compound & system & method & remark & result \\
\hline
TiN(111):NH (one NH in each N site of the next layer to grow) & reaction N-H* + Hf(OtBu)4 → N-Hf(OtBu)3* + tBuOH (Hf(OtBu)4 = tetrakis(tert-butoxo)hafnium), 1.47 nm² cell, gas at 10 Pa & transition-state theory on optB88-vdW//r²SCAN+rVV10 & r2SCAN+rVV10 missed its lab check on sticking probabilities; the saddle covers only part of the step & log₁₀ of the net reaction rate per surface site (s⁻¹) at 150 °C, side reactions ignored -1.4; log₁₀ of the net reaction rate per surface site (s⁻¹) at 250 °C, side reactions ignored -2.2; log₁₀ of the net reaction rate per surface site (s⁻¹) at 350 °C, side reactions ignored -2.8; log₁₀ of the net reaction rate per surface site (s⁻¹) at 450 °C, side reactions ignored -3.2 \\
bare Cu(111) & reaction CH3O3S* → CH3O2S* + O* at a full inhibitor layer of methanesulfonic acid (bound by MeSO3H → CH3SO3* + ½ H2; 5.4 per nm²), 1.48 nm² cell & transition-state theory on r²SCAN+rVV10 & this method missed its lab check on layers' densities and losses; other bonds change too; the products may lie far above their lowest places; with estimated vibrations & log10 k$_{r}$ (reverse reaction, k$_{r}$ in s⁻¹) at 250 °C 3.7 \\
amorphous SiO2 with 4.1 OH per nm² & reaction CoCp(CO)2 → Co(C5H5)(CO)* + CO (CoCp(CO)2 = dicarbonyl(cyclopentadienyl)cobalt) at a full inhibitor layer of acetic acid (bound by AcOH + OH* → C2H3O2* + H2O; 3.4 per nm²), less one molecule per cell,, 1.45 nm² cell, gas at 10 Pa & transition-state theory on rev-vdW-DF2//r²SCAN+rVV10 & not checked against measurements; a higher saddle may lie on the way; no saddle was found; one patch of a glass that a learned potential made; the products lie above the transition state; the slab has a lower form; with estimated vibrations & log₁₀ of the net reaction rate per surface site (s⁻¹) at 150 °C, side reactions ignored -18.5; log₁₀ of the net reaction rate per surface site (s⁻¹) at 250 °C, side reactions ignored -14.9; log₁₀ of the net reaction rate per surface site (s⁻¹) at 350 °C, side reactions ignored -12.4 \\
amorphous Si$_{3}$N$_{4}$ film surface with NH$_{2}$ and NH site densities of 4.3 and 4.3 nm⁻², respectively & reaction N-H* + Y(MeCp)3 → N-Y(MeCp)2* + MeCpH (Y(MeCp)3 = tris(methylcyclopentadienyl)yttrium), 1.16 nm² cell & optB88-vdW//r²SCAN+rVV10 & r2SCAN+rVV10 missed its lab check on barriers; its edge-sharing tetrahedra may be unusually reactive; one patch of a glass that a learned potential made; the reference surface relaxed to a lower form; the slab has a lower form & activation energy from the adsorbed state 1.17 eV; transition-state energy relative to the separated reactants -0.56 eV \\